Computed values

When Cd2Hg4Te3SSe2 (P1) is calculated with PBE0-1/3 (remark: doubtful: it includes the strain energy of another functional's geometry), the energy of mixing from CdHg2S2Se and CdHg2Te2Se in the Cmc21 structure is 9.366 meV/atom.
When Hg2CdTeSSe (P21) is calculated with hybrid DFT (HSE06) (remark: doubtful: it includes the strain energy of another functional's geometry), the energy of mixing from CdHg2S2Se and CdHg2Te2Se in the Cmc21 structure is 7.433 meV/atom.